{"formula": "Ba3Pt4In4", "sg": "I-43m", "xc": "DFT-r2SCAN", "magnetic moment [μB/atom]": 0.00}
{"formula": "Ti4GaN2", "sg": "P63/mmc", "xc": "DFT-r2SCAN", "remark": "the magnetic order is undecided", "magnetic moment [μB/atom]": 0.00}